Computed values

ωB97X-D3(BJ) gives gaseous WOCl4(OH2)⁻ (doublet, anion of: aquatetrachlorooxotungsten) a Hirshfeld ρs of the terminal O at the central W of -0.04, a lowest Hirshfeld spin population among the chlorine atoms of 0.05, a maximum Hirshfeld atomic spin population for Cl of 0.06 and a Hirshfeld spin population on the aqua ligand of 0.0.
rev-vdW-DF2//r2SCAN+rVV10 predicts that the reaction MoO2(acac)2 → MoO(acac)2* + O* (MoO2(acac)2 = bis(acetylacetonato)dioxomolybdenum) at a full inhibitor layer of aniline (bound by aniline → C6H6N* + ½ H2; 2.6 per nm²) on Mo(110) (clean surface) (1.54 nm² surface unit cell) (remark: not checked against measurements) has a reaction energy from the separated reactants to the adsorbed products of -1.39 eV.
r2SCAN predicts that HfO2 in the polar orthorhombic Pca2_1 phase ((001) film, εxx = εyy = +1%, lowest unconstrained switching pathway found, 32 f.u. switched) (remark: not checked against measurements) has a ferroelectric switching barrier of 41.4 meV per formula unit.
PBEsol gives rutile-structured TiO2 with 2 aluminum substituted for titanium and 1 missing oxygen atom per 16 formula units (most stable candidate in the search, -2% biaxially strained (101) layer with P1 symmetry) (remark: not checked against measurements; the rutile cell can't hold a distortion that may lower it; for one orientation of the dopants) an elastic strain energy relative to the stress-free state of 25.8 meV per formula unit and a mean in-plane stress (positive for tension) of -7.0 GPa.
r2SCAN gives an interstitial hydrogen atom complexed with silicon-site vanadium in 4H-CSi (4H polytype, charge +2, C3v symmetry, local vibrational mode: the only one found about its light atoms, mainly a stretch of C-H) (remark: further local modes may be missing) a harmonic vibrational frequency of 3133 1/cm, a harmonic vibrational frequency of the deuterated defect (H → D) of 2284 1/cm and an ω_harm (one ¹²C → ¹³C, 1.09 Å from defect H) of 3126 1/cm.
HSE06-D3//r2SCAN+rVV10 predicts that SiMe2Cl2 adsorbed on bare anatase TiO2(101) (adsorbed without dissociation, 0.86/nm²) (remark: not checked against measurements; at best metastable, as a reacted form is lower in r2SCAN+rVV10) has an E_slab+ads − E_slab − E_ads,free of -0.98 eV.
RPBE on rescaled r2SCAN geometries gives a freestanding (110) thin film (t = 0.7 nm) of Ta (Im-3m) (3 layers of atoms, upper face decorated with ordered chlorine adatoms at an areal density of 6.5 nm⁻²) (remark: this method missed its lab check on elements' work functions) an average work function of the top and bottom surfaces of 4.33 eV.
r2SCAN predicts that MnP-type TeZr (Pnma) (r2SCAN-relaxed structure, b < c < a) has a ballistic conductance per unit area across the (111) plane of 0.194 ×10¹⁵ S/m².
r2SCAN+rVV10//rev-vdW-DF2 predicts that the cyclo[CCHCHCCHCH] surface species on tungsten (110) (remark: the same calculation in rev-vdW-DF2 missed its lab check) has an E_form using CH4 gas and H2 gas as references of 5.74 eV.
PBE0-D3(BJ)//ωB97X-D3(BJ) predicts that the loss of Br⁻ from FeBr2(CO) on gas-phase electron attachment to leave neutral FeBr(CO) (remark: not checked against measurements) has an Eth (thermochemical, 0 K) of -0.34 eV.
ωB97X-D3(BJ) gives gaseous Al(NHSiH2NHSiH2CH3)(CH3CH(CH3)O)(CH3) a permanent electric dipole moment (μ) of 2.32 D.
r2SCAN+rVV10 predicts that the removal of one surface atom as SiCl2(g) on Si(100)-(2×1) slab, one OH plus one H per dimer, every OH on the same row side, after Cl substitution of 1.7 OH per square nanometre (surface unit cell of 1.18 nm²) (remark: not checked against measurements; an upper bound) has a removal energy at the easiest site found, with any ligands taken from the surface of 6.06 eV.
PBEsol gives I (Immm) (r2SCAN structure, axes a < b < c) (remark: without dispersion, so weakly bound layers or chains may lie too far apart; the lattice has imaginary phonons at 295 K in one or more functionals) a mean Fermi velocity vF of 12.6 ×10⁵ m/s.
ωB97M-V//ωB97X-D3(BJ) predicts that the reactant complex for gas-phase abstraction from WOF4 by CH3 to give WOF3 and CH3F (spin-1/2 state) (remark: not checked against measurements; strong spin-orbit coupling is left out) has a relative enthalpy at 298 K (vs. separated reactants) of -26.3 kJ/mol.
r2SCAN on r2SCAN+rVV10 geometries gives a Hf atom (in C6H20HfLaN3O2; bonded to O and 3 N) of the adsorbed product of the step La-O-H* + Hf(NMe2)4 → La-O-Hf(NMe2)3* + HNMe2 (earlier: LaCp3 binds at O-H and loses Cp as CpH, then H2O replaces the grafted group's Cp with OH, releasing CpH (twice)) on α-cristobalite SiO2(101) with 4.9 Q³ silanols/nm² (0.61 nm⁻² coverage) (remark: the product may have lower forms) a ground-state q_Bader(Hf) of 2.33 e.
rev-vdW-DF2//r2SCAN+rVV10 predicts that a full inhibitor layer of 1-hexyne (bound by BuCCH → C6H9* + ½ H2) on Cu(111) (clean surface) (6.1 molecules per nm² in a 1.48 nm² surface cell) (remark: r2SCAN+rVV10 missed its lab check on layers' densities and losses) has a total reaction energy of the layer divided by its number of molecules of -0.89 eV and a reaction energy for refilling the vacancy left by the most weakly bound molecule of -1.25 eV.